Formula & Symmetry & Method & Remark & Result \\
\hline
ordered Ge$_{0.25}$Si$_{0.75}$ & No. 12 & HSE06 & - & volume per atom 20.7 Å³/atom \\
Hg2AgAlTe4 & I-42m & PBEsol & - & formation energy per atom -0.22 eV/atom \\
BaCaZn & No. 129 & PBEsol & - & elastic stiffness coefficient c$_{33}$ 31.38 GPa; elastic stiffness coefficient c$_{44}$ 12.65 GPa; unscreened plasma energy averaged over polarisation directions 3.353 eV; intraband plasma frequency ω$_p$ (E ∥ ab) 3.670 eV; intraband plasma energy for polarisation parallel to the c axis 2.607 eV; orientation-averaged ρλ product 17.96 10⁻¹⁶ Ω m² \\
MoRu$_2$RhAl$_2$ & No. 99 & r2SCAN & - & crystal density 9.209 g/cm³; avg. NN distance r$_{NN}$ 2.581 Å; lattice parameter a 2.938 Å; c-axis length 9.503 Å; average distance from the Mo site to its 14 nearest neighbors 2.851 Å \\
CsCu$_2$Cl$_2$I & No. 11 & AM05 & doubtful: it includes the strain energy of another functional's geometry & formation energy per atom -0.87 eV/atom \\
Sn$_3$Ge$_3$Se$_2$Te$_4$ & No. 8 & rVV10 & - & bulk modulus B$_0$ 33 GPa \\
YCo$_2$Si$_2$ & No. 139 & r2SCAN & without LO-TO splitting & ω$_{max}$(Γ) 410 1/cm \\
dilithium peroxide & No. 187 & AFQMC & - & E$_{coh}$ per atom 3.733 eV/atom \\
Hf$_6$Al$_3$CN$_2$ & No. 12 & BEEF-vdW & - & density of states within about 0.4 eV of the Fermi energy 0.321 states/eV per atom \\
Al4PAs3 & Pmm2 & PET-MAD-S 1.6 (machine-learned potential) & - & formation energy per atom -0.64 eV/atom \\
SnSbSe$_3$ & No. 148 & optB88-vdW & - & formation energy per atom -0.28 eV/atom \\
PdAu$_2$In & No. 123 & vdW-DF-C09 & without LO-TO splitting & ω$_{max}$(Γ) 172 1/cm \\
LaAg$_2$InO$_4$ & No. 164 & HSE06 & - & theoretical minimum direct band gap 2.695 eV \\
K$_2$GeMoN$_4$ & No. 82 & PBEsol & - & bulk modulus B$_0$ 67 GPa \\
TiPdCuIn & F-43m & PET-OMat-S (machine-learned potential) & - & formation energy per atom -0.36 eV/atom \\
Cu$_2$ZnI$_2$Cl$_2$ & No. 35 & r2SCAN & - & average distance from Cl to its 3 nearest neighbors 2.354 Å \\